According to HSE06, stannite Cu2ZnGeSe4 (I-42m) has an enthalpy of formation of -0.49 eV atom⁻¹.
At the r2SCAN level, B6 Mn2 Th1 (Immm) shows a magnitude of the spin polarization at the Fermi level of 0.0 %.
At the r2SCAN level, Gd6 Ni2 Sn1 (Immm) shows a V/N of 26.3 Å³ per atom.
At the r2SCAN level, Cr1 P1 Pd1 (Pnma) shows a net magnetic moment μ of 1.02 μB per atom.
According to r2SCAN, Al6 La1 Ni3 (P6/mmm) (ISPIN = 1) has a volumetric mass density of 5.10 g/cm3, a cohesive energy of 4.35 eV atom⁻¹ and a DOS(EF) of 0.515 per eV per atom.
According to r²SCAN+rVV10, Cl4 Cs4 Se1 Sn1 (C2/m) has an enthalpy of formation of -1.88 eV atom⁻¹.
According to AFQMC on cohesion (against r²SCAN+rVV10), I1 N1 Sr2 (R-3m) has a cohesive energy correction ΔE_coh from AFQMC of -0.20 eV atom⁻¹.
At the r²SCAN+D4 level, wurtzite-derived Zn3MoN4 shows a net magnetic moment μ of 0.00 μB per atom.